At the r2SCAN+rVV10 level, Hf(NMe2)4 adsorbed on hydroxylated monoclinic HfO2(001), with 7.6 bridging OH per nm² (molecular adsorbate, areal density 0.95 nm⁻²) (remark: at best metastable, as a reacted form is lower in r2SCAN+rVV10) shows a shortest bond length between an N atom of the adsorbate and an Hf atom of the surface of 2.36 angstrom, a shortest bond length between an Hf atom of the adsorbate and an O atom of the surface of 2.17 angstrom, a largest change in d(Hf–N) from the free to the adsorbed molecule of 0.312 angstrom, a largest change in d(C–N) from the free to the adsorbed molecule of 0.030 angstrom and a largest change in d(C–H) from the free to the adsorbed molecule of -0.010 angstrom.
According to DD-PBE0 on HSE06 geometries, the Cr_Ga defect in wurtzite gallium mononitride (charge 0, spin 3/2, about C1 symmetry, nucleus: Ga with 4 N at 1.94 to 1.96 Å, 3.21 Å from the atom with the most spin) has a CQ(⁶⁹Ga) of -3.26 MHz and an atomic spin population (Voronoi partitioning) of 0.007 electrons.